Calculated properties

CeNiGe3 (I4mm), (100) surface by RPBE (remark: relaxed again to a volume 11% larger than its try's) -> CH₃ adsorption energy (RPBE) 0.83 eV
trigonal PdCo₂CuTe₆(0001) surface (P3̄1m, No. 162) by RPBE -> CH₃ adsorption energy (RPBE) 0.87 eV
half-Heusler PtMgSb(111) surface (F4̄3m, No. 216) by RPBE -> CH₃ adsorption energy (RPBE) 0.59 eV
orthorhombic AlZnCu₄ (Amm2, No. 38), slab: large by RPBE (remark: +1.18 eV on another face) -> CH₃ adsorption energy (RPBE) 0.85 eV